Calculated properties

| crystal | method | remark | n-type Schottky barrier height [eV] | p-type Schottky barrier height [eV] | lab value |
|---|---|---|---|---|---|
| film of Cu on ZnSe(110) | r2SCAN with HSE06 band edges | this method failed a lab check: a barrier's change between two contacts on one III–V crystal; this method failed a lab check: a barrier's change between two nitrides or other such compounds on Si or Ge | 0.959 | 1.33 | Cu on ZnSe: Schottky barrier for electrons 1.1 eV (300 K, n-type) |